Computed values

HfZr2Ni4P4 (space group Pm) | r²SCAN | average QTAIM atomic volume of Hf 12.9 Å3 | average QTAIM atomic volume of Zr 12.8 Å3 | average QTAIM atomic volume of Ni 12.2 Å3 | average QTAIM atomic volume of P 18.4 Å3